DFT results

Task: estimate the r2SCAN+U result for monoclinic FeCrTi2Si2O10 in C2.
Answer: formation energy from the elements -2.84 eV/atom

Task: estimate the r²SCAN result for rhombohedral Cu3Fe3Se8 in R-3m.
Answer: density ρ 6.05 g/cm3, cohesive energy 3.52 eV/atom and Fermi-level density of states 0.71 per eV per atom

Q: What does r2SCAN+U give for Cu3PdO4 in Fmmm?
A: The site magnetic moment (max.) is 0.67 μB, the magnetization is 0.00 T and the min(E_non-FM) − EFM is -24.1 meV per magnetic atom.

Q: What does r²SCAN give for orthorhombic Nb3N in C2221?
A: The density ρ is 8.11 g/cm3, the signed distance to the hull of all other phases (positive above) is 49 meV per atom, the cohesive energy is 6.76 eV/atom and the Fermi-level density of states is 0.51 per eV per atom.

Q: What does r²SCAN give for the trigonal BaSr2O3(10-13) surface in P-3m1?
A: The surface energy per unit area is 0.65 J m⁻².

Task: estimate the r²SCAN result for the cubic FeCo10B3(111) surface in Fm-3m.
Answer: surface energy per unit area 2.44 J m⁻²

Q: What does r2SCAN+U give for Rb2Cu3SbF11 in Cm?
A: The density ρ is 4.23 g/cm3.

Q: What does PBEsol+DMFT at 600 K with J = 0.2 eV give for orthorhombic K2MnO4 in Pnma (j: 0.2, double counting: following, bands: pbesol, kelvin: 600)?
A: The minimum of the magnetic-ion character at the VBM and at the CBM (DMFT, 0 if gapless or if the gap is set by a wide band) is 0.00 %.

Q: What does r²SCAN give for tetragonal Rb2BeO2 in I4/mmm?
A: The magnetization M is 0.00 μ_B/atom.

Q: What does r2SCAN+U give for monoclinic Cu2CdMn(AsO4)2 in C2/m?
A: The site magnetic moment (max.) is 4.27 μB, the magnetization is 0.00 T and the min(E_non-FM) − EFM is -3 meV per magnetic atom.

Task: estimate the an optimally tuned hybrid with spin-orbit coupling result for BaAgCuSiSe4 in I-4.
Answer: computed band gap 2.02 eV

Q: What does r2SCAN+rVV10 give for rhombohedral Bi2IrVTe6 in R-3m (remark: the magnetic order is undecided)?
A: The magnetization M is 0.29 μ_B/atom.

Q: What does r²SCAN give for trigonal W3SiN6 in P-31m?
A: The magnetization M is 0.00 μ_B/atom.

Q: What does r²SCAN give for tetragonal LaC2 in I4/mmm?
A: The density ρ is 5.27 g/cm3, the signed distance to the hull of all other phases (positive above) is -14 meV per atom, the cohesive energy is 6.71 eV/atom and the Fermi-level density of states is 0.33 per eV per atom.
In the lab, it shows a density of 5.319 g/cm³ (CaC2 type).

Q: What does r2SCAN+rVV10 give for the orthorhombic SbC2N2F5(111) surface in Cmcm?
A: The ionization potential (IP) is 10.11 eV.

Q: What does r²SCAN give for CuIn2GeO6 in Pna21?
A: The density ρ is 6.24 g/cm3, the signed distance to the hull of all other phases (positive above) is 169 meV per atom and the cohesive energy is 4.42 eV/atom.